## Ti6InGe (titanium indium germanide) (Amm2)
r2SCAN meta-GGA results
largest spin moment within a sphere: 0.99 μB

## Cr-Al compound CrAl3 (C2/m)
r2SCAN meta-GGA results
largest spin moment within a sphere: 2.76 μB

## SrCa2RhO5 (strontium calcium rhodium oxide) (Immm)
r2SCAN meta-GGA results
largest spin moment within a sphere: 0.40 μB

## Rb3FeO3 (rubidium iron oxide) (C2/m)
r2SCAN+U results
largest spin moment within a sphere: 3.66 μB

## Mn-Ru-Rh-Sn compound MnRuRhSn (F-43m)
r2SCAN meta-GGA results
largest spin moment within a sphere: 3.95 μB

## Mg2MnTi2S6 (C2/m)
r2SCAN meta-GGA results
largest spin moment within a sphere: 4.24 μB

## V2Pd5Au (Pbam)
r2SCAN meta-GGA results
largest spin moment within a sphere: 2.05 μB
best other order less best altermagnet: -24 meV per magnetic atom

## MgTiCo2 (P4/mmm)
r2SCAN meta-GGA results
largest spin moment within a sphere: 1.03 μB
best other order less best altermagnet: -25 meV per magnetic atom

## La-Co compound LaCo2 (P6/mmm)
r2SCAN meta-GGA results
largest spin moment within a sphere: 1.71 μB

## Mo-Cr-Pd compound Mo2CrPd8 (C2/m)
r2SCAN meta-GGA results
largest spin moment within a sphere: 3.42 μB

## Mn2Sn (Pnma)
r2SCAN meta-GGA results
largest spin moment within a sphere: 3.85 μB
best other order less best altermagnet: -34 meV per magnetic atom

## Pd3GaO6 (Cmmm)
r2SCAN meta-GGA results
largest spin moment within a sphere: 0.21 μB

## SrFe2O4 (strontium iron oxide) (P2_1/c)
r2SCAN+U results
largest spin moment within a sphere: 3.69 μB
mean spin splitting in the top 1 eV of filled states: 0.009 eV
mean spin splitting in the bottom 1 eV of empty states: 0.004 eV
best other order less best altermagnet: 33 meV per magnetic atom

## α-IrV
r2SCAN meta-GGA results
largest spin moment within a sphere: 0.23 μB

## LaMnO4 (lanthanum manganese oxide) (I4_1/amd)
r2SCAN+U results
largest spin moment within a sphere: 1.53 μB

## KCoTaSe3 (potassium cobalt tantalum selenide) (P2_1/m)
r2SCAN meta-GGA results
largest spin moment within a sphere: 1.58 μB

## NiAl2S4 (nickel aluminum sulfide) (Imma)
r2SCAN meta-GGA results
largest spin moment within a sphere: 1.40 μB

## NiCo3P4O16 (Pm)
r2SCAN+U results
largest spin moment within a sphere: 3.00 μB

## alpha-chromium tetrafluoride
r2SCAN+U+rVV10 results
largest spin moment within a sphere: 1.55 μB
best other order less best altermagnet: -14 meV per magnetic atom

## LaFeO4 (P-1)
r2SCAN+U results
largest spin moment within a sphere: 2.52 μB

## Cr-Zn-Ga compound Cr2Zn9Ga3 (P-3m1)
r2SCAN meta-GGA results
largest spin moment within a sphere: 2.49 μB

## MgMn3Se4 (Pmn21)
r2SCAN+rVV10 results
largest spin moment within a sphere: 4.26 μB
best other order less best altermagnet: -1.5 meV per magnetic atom

## C2H7CuNO6P2 (P2_1/c)
r2SCAN+rVV10 results
largest spin moment within a sphere: 0.69 μB
best other order less best altermagnet: -0.2 meV per magnetic atom

## CsGdS4 (cesium gadolinium sulfide) (P4/nbm)
r2SCAN+rVV10 results
largest spin moment within a sphere: 6.99 μB